DFT results

At the HSE level, a Ni2Cu(001) slab [C2/c] (10.1 Å thin film) (remark: doubtful: the cells may be in different spin or electronic states, so their differences needn't come from the stated change) shows a magnetic moment of 0.58 Bohr magnetons per atom.

At the GGA-PBEsol level, Sr2PdNiAs4 [Amm2] shows a formation energy from the elements of -0.79 eV/atom.

According to WC, Al5PAs4 [Imm2] has an atomic volume of 22.7 Å³/atom.

According to rMS-RPBEl, a LaOsGe3(100) slab [I4mm] (17.7 Å thin film) has a vacuum work function of 3.98 eV.

According to GGA-PBEsol, a Ca4MgTe5(11-20) slab [R-3m] (4.4 Å thin film) has a surface formation energy of 0.52 J/m2.

At the SCAN level, a neutral Ti vacancy (site 1 of 3) in Ti3TaAl8 [Amm2] (36-atom cell, from the pure elements) (remark: doubtful: it includes the strain energy of another functional's geometry) shows a defect formation enthalpy ΔHf of 1.98 eV.

According to GGA-PBEsol, the (001) surface of CaCuO2 [Cmcm] (3.8 Å film) has a surface formation energy of 1.05 J/m2.

At the optPBE-vdW level, a neutral Ga-on-Ti antisite (Ga_Ti) in TiPt2Ga [Pmmn] (32-atom supercell) shows a N(E) within ~0.4 eV of EF of 0.568 states/eV per atom.

According to GGA-PBEsol, DyVO4 [I41/a] has a magnetic moment of 0.83 Bohr magnetons per atom.

According to r²SCAN, a neutral Ga-on-As antisite (Ga_As) (next to 3 Al and 1 Ga) in GaAl7As4Sb4 [R3] (32-atom supercell) has an average outward movement of the atoms coordinating the defect site of 0.005 Å and a maximum host-atom displacement of 0.316 Å.

At the r²SCAN level, SrAgTeF [P4/nmm] shows a calculated min. direct gap of 1.859 eV.

At the HSE level, a neutral missing Au atom (v_Au) in Hf5Fe2Au [I4/mcm] (vs. pure elements, 32 atoms/cell) (remark: doubtful: it includes the strain energy of another functional's geometry) shows a defect formation enthalpy ΔHf of 2.37 eV.

According to vdW-DF-C09, Ta2W2SSe7 [P3m1] has a N(E) within ~0.4 eV of EF of 0.365 states/eV per atom.

According to TM, a scheelite-type RbO4I(100) slab (9.0 Å thin film) has an ionization potential of 7.22 eV.

At the r²SCAN level, a neutral C interstitial (C_i) in MgZr3Pd12 [P4/mmm] (32-atom supercell) shows a N(E) within ~0.4 eV of EF of 0.316 states/eV per atom.

According to WC, a Ca6S5(010) slab [C2/m] (6.0 Å thin film) has a calculated min. direct gap of 1.173 eV.